Computed values

Ti3Co4Ge2Si2 (Immm) was studied in r2SCAN, where its mean Ti Bader volume equals 10.1 Å3, its mean Co Bader volume equals 12.7 Å3, its mean Ge Bader volume equals 18.7 Å3 and its mean Si Bader volume equals 12.7 Å3.
Ba2RhPt3Bi4 (P-4m2) was studied in r2SCAN+rVV10, where its mean Ba Bader volume equals 26.4 Å3, its mean Rh Bader volume equals 23.0 Å3, its mean Pt Bader volume equals 26.7 Å3 and its mean Bi Bader volume equals 25.5 Å3.